Computed values

With r2SCAN+rVV10 with HSE06 band edges, we obtain for Pm-3m SrTiO3(100) on P-3m1 La2O3(0001) a VBM of the film relative to the substrate of -0.280 eV and a CBM of the film relative to the substrate of -2.22 eV.
With r2SCAN+rVV10 with HSE06 band edges, we obtain for Fm-3m HfC(100) on R-3m AgInO2(01-12) (remark: this method failed a lab check: a barrier's change between two metals on one substrate) a Schottky barrier height for electrons of -0.0224 eV and a Schottky barrier height for holes of 1.64 eV.